Computed values

| Crystal | Symmetry | Case | Functional | Remark | Surface energy σ [J/m2] | experimental value |
|---|---|---|---|---|---|---|
| calcium lanthanum silver selenide CaLaAgSe3 | Pnma | (210) face | r2SCAN meta-GGA | - | 0.72 | - |
| cobalt iron sulfide CoFe2S3 | Imm2 | (021) face | r2SCAN meta-GGA | may be polar | 0.63 | - |
| ZrW2N4 | Cc | (001) surface | r2SCAN meta-GGA | may be polar | 2.67 | - |
| rubidium tantalum oxide RbTaO3 | R3m | (12-32) face | r2SCAN meta-GGA | - | 0.80 | - |
| CaPb4Se5 | I4/mmm | (110) surface | r²SCAN+rVV10 | - | 0.37 | - |
| Ag3TaS4 | Pmn21 | (120) surface | r²SCAN+rVV10 | - | 0.30 | - |
| LiIn2AsS2 | I-4m2 | (001) surface | r2SCAN meta-GGA | may be polar | 1.05 | - |
| Ag3Ge2Si3P6 | I-43m | (100) face | r²SCAN+rVV10 | may be polar | 1.18 | - |
| Hf-Ta-Co compound HfTaCo | P4/mbm | (210) face, no spin | r2SCAN meta-GGA | - | 2.44 | - |
| hexagonal WC | - | (21-30) face | r2SCAN meta-GGA | - | 4.12 | WC (P-6m2): mean surface energy = 2.8 J/m² |
| copper sulfide CuS | F-43m | (311) face | r2SCAN meta-GGA | - | 0.62 | - |
| Ag-Sn compound AgSn3 | Pmmm | (102) face | r2SCAN meta-GGA | - | 0.34 | - |
| tolovkite (IrSbS) | P2_13 | (100) face | r2SCAN meta-GGA | - | 1.25 | - |
| Ba-Cu-Zn compound BaCu2Zn9 | I4_1/amd | (111) face | r2SCAN meta-GGA | - | 1.12 | - |
| Li-Fe-Ru-Al compound LiFe2Ru6Al3 | Immm | (121) face | r2SCAN meta-GGA | - | 2.49 | - |
| ScZr4N4 | I4/m | (310) surface | r2SCAN meta-GGA | - | 1.59 | - |